## Si (Fd-3m), interstitial F at the 30° Shockley partial, Burgers vector 1/6⟨112⟩, line along ⟨110⟩, glide plane (111), core structure: glide set, with its core atoms paired along the line, one defect per 15.4 Å of line
r²SCAN results
remark: this method missed its lab check
binding energy to the dislocation (positive if they attract, Fermi level 0.14 eV above the valence band): 0.77 eV
binding energy to the dislocation (positive if they attract, Fermi level 0.73 eV above the valence band): 1.36 eV